Computed values

NiPt [R-3m], (10-10) facet, 6.2 Å film | EAM (force field) | specific surface energy 2.54 J m⁻²
Be [P6<sub>3</sub>/mmc], (11-20) facet, 10.2 Å film | PET-OMAD-S (machine-learned potential) | specific surface energy 2.33 J m⁻² [observed: Be (hcp, P63/mmc): mean surface energy 1 J/m²]
Al<sub>3</sub>BiAsSb [P3m1], (11-20) facet, 6.4 Å film | DFT-PBEsol | specific surface energy 0.59 J m⁻²
hcp Ni, (10-10) facet, 8.6 Å film | EAM (force field) | specific surface energy 1.83 J m⁻² [observed: Ni (Fm-3m): mean surface energy 1.94 J/m² (at melting point, in vacuum, zero creep)]
CsCl-type NiMn, (110) facet, 12.2 Å film | revPBE (remark: doubtful: it includes the strain energy of another functional's geometry) | specific surface energy 1.79 J m⁻²
TiSiO<sub>4</sub> [Cmmm], (010) facet, 12.7 Å film | rigid-ion Morse (force field) | specific surface energy 1.69 J m⁻²
RhPbBi [Ima2], (010) surface, 13.4 Å film | rev-vdW-DF2 (remark: doubtful: it includes the strain energy of another functional's geometry) | specific surface energy 0.59 J m⁻²
InAlO<sub>3</sub> [R3c], (11-20) facet, 7.8 Å film | DFT-PBE | specific surface energy 1.17 J m⁻²